CH₂NH* dissociation to CH₂N* and H* on C54-phase TiSi₂(131) with mixed Si/Ti termination (indexed with a < b < c) | harmonic transition-state theory on r²SCAN+rVV10//rev-vdW-DF2 (remark: the same calculation in rev-vdW-DF2 missed its lab check on barriers) | log10 of the forward rate constant in s⁻¹ (200 °C) -1.9 | log10 of the forward rate constant in s⁻¹ (300 °C) 0.8 | log10 of the forward rate constant in s⁻¹ (400 °C) 2.7 | log10 of the backward rate constant in s⁻¹ (300 °C, per site at unit coverages) -2.7 | log10 of the reaction probability per collision from the gas (300 °C) 0.0
methylated amorphous SiO2 (a model of SiOCH), with 2.8 Si-CH3 and 1.4 OH per nm², reaction BuPO3H2 → O2P(OH)Bu* + H* (by O-H scission, opening one of the surface's Si-O bonds; BuPO3H2 = butylphosphonic acid), 1.45 nm² cell, gas at 10 Pa | transition-state theory on r²SCAN+rVV10 (remark: this method missed its lab check on sticking probabilities; a lower path may exist; one patch of a glass that a learned potential made; the product can fall back, so it assumes a further step that takes 1 s; the slab may have a lower form; with estimated vibrations) | log10 of the net rate per site in s⁻¹, ignoring competing reactions (150 °C) -10.1 | log10 of the net rate per site in s⁻¹, ignoring competing reactions (250 °C) -11.3 | log10 of the net rate per site in s⁻¹, ignoring competing reactions (350 °C) -12.2 | log10 of the net rate per site in s⁻¹, ignoring competing reactions (450 °C) -12.8